Computed values

Q: What does PBEsol give for Al1 Cd4 Ga1 Mg2 (space group Amm2, No. 38) (1 + 1 superlattice) (remark: doubtful: differences from other cells or methods may come from unequal k-meshes, smearings or other settings)?
A: The average nearest-neighbor distance ⟨dNN⟩ is 2.890 Å, the unit-cell parameter a is 9.056 Å, the lattice parameter b is 3.227 Å, the c is 10.98 Å, the mean Ga–neighbor distance (11 nearest neighbors) is 2.965 Å and the mean Al–neighbor distance (11 nearest neighbors) is 2.968 Å.

Task: estimate the r2SCAN result for HfAuGa (space group F-43m).
Answer: average nearest-neighbor distance ⟨dNN⟩ 2.690 Å, unit-cell parameter a 6.213 Å and mean Ga–neighbor distance (4 nearest neighbors) 2.690 Å

Q: What does r2SCAN give for Ru1 Sc2 (space group P4/mmm, No. 123) (remark: doubtful)?
A: The average nearest-neighbor distance ⟨dNN⟩ is 2.813 Å.

Task: estimate the r2SCAN result for B3 C3 W4 (space group Amm2, No. 38) (1 + 1 superlattice).
Answer: average nearest-neighbor distance ⟨dNN⟩ 1.956 Å, unit-cell parameter a 2.899 Å, lattice parameter b 2.994 Å and mean B–neighbor distance (2 nearest neighbors) 1.807 Å